We ran RPA@r2SCAN on CdPbS2 in P4/mmm and found that its alloy formation enthalpy from the Fm-3m parent compounds PbS and CdS is 101.8 meV per atom.
We ran DFT (LDA) on CdPb₃S₄ (cadmium lead sulfide) in Pm-3m (remark: doubtful: the cell and its end members may not have kept one structure) and found that its alloy formation enthalpy from the Fm-3m parent compounds PbS and CdS is 54.96 meV per atom.